Crystal & System & Theory & Remark & Passivation reaction energy (negative if exothermic) exchanging atoms with hcp Zn and α-Ga (Fermi level at mid-gap of GaN) [eV] \\
\hline
Ga dangling bond (backed by three N) with the Ga replaced by Zn, near the interface of SiO2 on the polar faces of GaN & interface 1 (SiO2 on Ga-polar GaN(0001)), 0.6 Å into the GaN & DFT-HSE06 & one site in one model; a hybrid's energy for a metal is a doubtful reference; not checked against measurements & 0.66 \\